Simulation summary

O out-diffusion at the Ru(101̄1) surface, the most weakly bound atom of an adsorbed layer of 10.6 O atoms/nm² (7 per cell), with the others left on the surface, from its most stable site 2.15 to 4.3 Å deep to that up to 2.15 Å deep | r²SCAN+rVV10 + harmonic transition-state theory on rescaled rev-vdW-DF2 geometries and vibrations (remark: not checked against measurements) | log₁₀ rate constant (s⁻¹) at 200 °C: -3.6 | log₁₀ rate constant (s⁻¹) at 300 °C: -0.7 | log₁₀ rate constant (s⁻¹) at 400 °C: 1.4
surface reaction Al(CH₃)F_ads → AlF_ads + CH₃_ads over Rh(100) | harmonic transition-state theory on RPBE//rev-vdW-DF2 (remark: no saddle was found on the path) | lg(k_fwd/s⁻¹) at 200 °C: 12.9 | lg(k_fwd/s⁻¹) at 300 °C: 13.0 | lg(k_fwd/s⁻¹) at 400 °C: 13.0 | 300 °C reverse rate constant per site at unit coverages, log10(k/s⁻¹): 7.6
gas-phase TS for protolytic formation of W(NH₂)₄Br from W(NH₂)₃Br₂ and NH₃ with release of HBr, doublet path | ωB97X-D3(BJ) | unsigned imaginary frequency νi: 192 cm^-1 | Hirshfeld charge of the first reactant fragment: -0.07 e | α minus β electron population on the first reactant's atoms: 0.98
Si(001)-2×1 with all other surface sites capped by H, band of the antisymmetric deformation of SiH3 bonded to Si (2 modes per cell) at the reacting site after the step Si2H6(g) → SiH3* + SiH3* (at the two atoms of one dimer (bare Si and bare C)), 2.4 nm² cell | DFT (PBEsol) (remark: not checked against measurements; the product may have lower forms; rough, from few k-points) | total in-plane IR intensity per cell (both components added): 140 km/mol